Simulation summary

intermetallic CuInSn (space group P42/mmc) | WC (remark: doubtful: it includes the strain energy of another functional's geometry) | total energy with respect to the F-43m structure: -1.73 meV atom⁻¹